Calculated properties

crystal & symmetry & system & theory & remark & result \\
\hline
Aurivillius-phase strontium bismuth tantalum oxide & Cmc2$_{1}$, #36 & Pt at an interstitial site (Pt$_{i}$) & G0W0@r2SCAN + r2SCAN relaxation energies & a lower state may be missing; spin-orbit coupling matters here, and is left out; less sure for a partly filled d or f shell; the host's gap is unsure; not converged with the cell's size; not checked against measurements & (+4/+2) defect level above the top of the valence band 1.28 eV \\
elemental silicon & - & Sn–Zn defect pair (Sn$_{Si}$–Zn$_{Si}$), minimum-energy configuration at every charge state & DFT (r2SCAN) & - & (-1/-2) defect level above the top of the valence band 0.73 eV; pressure coefficient of ε(-1/-2) − E$_{V}$ 0 meV/GPa; ∂(E$_{CBM}$ − ε(-1/-2))/∂P -18 meV/GPa \\
orthorhombic silicon carbodiimide nitride & Aea2, #41 & Re replacing C (Re$_{C}$) & r2SCAN with HSE06 band edges & spin-orbit coupling matters here, and is left out; less sure for a partly filled d or f shell; an unsure finite-size correction; the carriers may be the host's own; a charge may not be stable; the host's gap may be too narrow & (+3/+2) defect level above the top of the valence band 0.40 eV; (+3/+2) defect level below the bottom of the conduction band 5.37 eV; (-2/-3) defect level above the top of the valence band 4.78 eV; (-2/-3) defect level below the bottom of the conduction band 1.00 eV \\
interstitial Ga atom in Si-rich hydrogenated amorphous silicon nitride (a-SiN:H) containing 13 at.% H & - & average of the lowest-energy sites of the cells & HSE06 on r2SCAN geometries & not checked against measurements; the glass is a bond-switching model; a charge between them is left out, as it didn't stay on the guest; inside a band & (+3/+1) defect level above the top of the valence band -0.15 eV \\
4H-SiC & P63mc & Ti on Si's site next to interstitial H, in its lowest form at each charge & hybrid DFT (HSE06) & not checked against measurements & (+1/-1) defect level above the top of the valence band 1.83 eV; pressure coefficient of ε(+1/-1) − E$_{V}$ -4 meV/GPa; ∂(E$_{CBM}$ − ε(+1/-1))/∂P 7 meV/GPa \\
O_i in a-In-Ga-Zn-O (In:Ga:Zn = 3:2:1) & - & at a site where it rests at charge 0 as a peroxide ion, with O bonded to Ga at 1.89 Å, Ga at 2.06 Å, and O bonded to Ga at 2.08 Å, In at 2.15 Å, In at 2.34 Å & DFT (r2SCAN) & a learned potential made the glass; not checked against measurements, and a related check on crystals missed; one site in one model & (0/-2) defect level above the top of the valence band 0.68 eV \\
triclinic Ge$_{4}$Se$_{3}$S & P$\bar{1}$, #2 & Ru at an interstitial site (Ru$_{i}$), chemically ordered alloy & DD-RSH-CAM & a lower state may be missing; less sure for a partly filled d or f shell; a charge may not be stable; this method missed its lab check & (+2/+1) defect level above the top of the valence band 0.61 eV; (+2/+1) defect level below the bottom of the conduction band 0.81 eV; (+1/0) defect level above the top of the valence band 0.66 eV; (+1/0) defect level below the bottom of the conduction band 0.75 eV; (0/-1) defect level above the top of the valence band 0.82 eV; (0/-1) defect level below the bottom of the conduction band 0.59 eV \\
isolated Cl adatom on 2% biaxially compressed free-standing monolayer 2H-WS$_{2}$ & - & - & rev-vdW-DF2 & such values missed their lab check & (+1/0) defect level above the top of the valence band -0.18 eV; (+1/0) defect level below the bottom of the conduction band 2.05 eV; absolute (+1/0) transition level (vacuum level = 0) -6.02 eV; (0/-1) defect level above the top of the valence band 0.87 eV; (0/-1) defect level below the bottom of the conduction band 1.01 eV; absolute (0/-1) transition level (vacuum level = 0) -4.98 eV \\
low quartz (silicon(IV) oxide) & - & Ge–Mg defect pair (Ge$_{Si}$–Mg$_{Si}$), minimum-energy configuration at every charge state & hybrid DFT (HSE06) & its two charges lie on unlike sites or axes; not checked against measurements & (0/-1) defect level above the top of the valence band 2.32 eV \\
wurtzite BeO & P63mc & interstitial Au & G0W0@r2SCAN + r2SCAN relaxation energies & a lower state may be missing; spin-orbit coupling matters here, and is left out; less sure for a partly filled d or f shell; the carriers may be the host's own; an unsure finite-size correction; the host's gap may be too narrow; not converged with the cell's size; not checked against measurements & (+3/+2) defect level above the top of the valence band 1.42 eV; (+2/+1) defect level above the top of the valence band 2.32 eV \\
MgZn3Se4 & P-43m & H on Se's site, an ordered alloy & G0W0@r2SCAN + r2SCAN relaxation energies & the host's gap may be too narrow; not converged with the cell's size; not checked against measurements & (+1/-1) defect level above the top of the valence band 2.48 eV \\
gallium mononitride & - & Li–Sn defect pair (Li$_{Ga}$–Sn$_{Ga}$), minimum-energy configuration at every charge state & DD-r2SCAN & not checked against measurements & (0/-1) defect level above the top of the valence band 1.12 eV; pressure coefficient of ε(0/-1) − E$_{V}$ -7 meV/GPa; ∂(E$_{CBM}$ − ε(0/-1))/∂P 45 meV/GPa \\
monoclinic HfO2 & P21/c & Sn on Hf's site next to interstitial H, net spin 1 μB at charge -2 and 0 μB at charge -3 & hybrid DFT (HSE06) & one charge is never the lowest (negative U); the pair isn't bound at some charges & (-2/-3) defect level above the top of the valence band 4.37 eV; (-2/-3) defect level below the bottom of the conduction band 1.35 eV \\
cubic Zn$_{7}$MgSe$_{8}$ & F$\bar{4}$3m, #216 & Pt replacing Mg (Pt$_{Mg}$), chemically ordered alloy & G0W0@r2SCAN + r2SCAN relaxation energies & spin-orbit coupling matters here, and is left out; less sure for a partly filled d or f shell; a charge may not be stable; the host's gap may be too narrow; not converged with the cell's size; not checked against measurements & (-1/-2) defect level above the top of the valence band 2.52 eV \\
cubic aluminum monophosphide & - & Rh replacing Al (Rh$_{Al}$) & hybrid DFT (HSE06) & less sure for a partly filled d or f shell; a charge may not be stable & (+2/+1) defect level above the top of the valence band 0.06 eV; (+2/+1) defect level below the bottom of the conduction band 2.22 eV \\
ferroelectric LiNbO3 & R3c & Pt on Li's site & r2SCAN with HSE06 band edges & spin-orbit coupling matters here, and is left out; less sure for a partly filled d or f shell; a charge may not be stable; the carriers may be the host's own; the host's gap is unsure & (-1/-2) defect level above the top of the valence band 4.83 eV; (-1/-2) defect level below the bottom of the conduction band 0.20 eV \\
Pb on Te's site in free-standing monolayer 2H-MoTe2 & - & - & r2SCAN+rVV10 & such values missed their lab check & (-1/-2) defect level above the top of the valence band 1.51 eV; (-1/-2) defect level below the bottom of the conduction band -0.33 eV; absolute (-1/-2) transition level (vacuum level = 0) -3.57 eV \\
alpha-quartz GeO2 & P3121 & P on O's site & DD-RSH-CAM & not converged with the cell's size; the carriers may be the host's own; a charge may not be stable; the host's gap may be too wide; this method missed its lab check & (+6/+3) defect level above the top of the valence band 2.88 eV; (+6/+3) defect level below the bottom of the conduction band 5.50 eV \\
monoclinic zirconium(IV) oxide & P2$_{1}$/c, #14 & Ga–Ta defect pair (Ga$_{Zr}$–Ta$_{Zr}$), minimum-energy configuration at every charge state & DD-r2SCAN & its two charges lie on unlike sites or axes; not checked against measurements & (0/-1) defect level above the top of the valence band 5.23 eV; pressure coefficient of ε(0/-1) − E$_{V}$ 22 meV/GPa; ∂(E$_{CBM}$ − ε(0/-1))/∂P -20 meV/GPa \\
cubic yttrium sesquioxide & - & Cl replacing O (Cl$_{O}$), net magnetization 0 μB (q = +1), 1 μB (q = 0) & DD-r2SCAN & - & (+1/0) defect level above the top of the valence band 5.61 eV; (+1/0) defect level below the bottom of the conduction band 1.21 eV \\
zinc monoxide & - & Pb replacing Zn (Pb$_{Zn}$), net magnetization 1 μB (q = +1), 0 μB (q = 0) & DD-r2SCAN & - & (+1/0) defect level above the top of the valence band 1.89 eV; (+1/0) defect level below the bottom of the conduction band 1.46 eV \\
cubic Al$_{4}$Sb$_{3}$As & P$\bar{4}$3m, #215 & Fe replacing Al (Fe$_{Al}$), chemically ordered alloy & DD-RSH-CAM & spin-orbit coupling matters here, and is left out; less sure for a partly filled d or f shell; this method missed its lab check & (0/-1) defect level above the top of the valence band 0.22 eV; (0/-1) defect level below the bottom of the conduction band 1.25 eV \\
tetragonal rutile tin(IV) oxide & - & Ca replacing Sn (Ca$_{Sn}$), total magnetic moment 2 μB for q = +2 and 3 μB for q = +1, metastable configuration at q = +2 & HISS & may be a broken-symmetry spin state; the spin is unsure; this method missed its lab check & (+2/+1) defect level above the top of the valence band 0.60 eV; (+2/+1) defect level below the bottom of the conduction band 3.45 eV \\
tetragonal AlGaSb$_{2}$ & P$\bar{4}$m2, #115 & Mn at an interstitial site (Mn$_{i}$), chemically ordered alloy & hybrid DFT (HSE06) & a lower state may be missing; spin-orbit coupling matters here, and is left out; less sure for a partly filled d or f shell; this method missed its lab check & (+2/+1) defect level above the top of the valence band 0.62 eV; (+2/+1) defect level below the bottom of the conduction band 0.47 eV \\